Calculated properties

Crystal; Space group; System; Functional; Calculated band-gap energy [eV]
BaSrAl4O8; P-31m; -; LDA; 4.52
CdHg3Te4; R3m; at 0.5 GPa; HISS; 0.58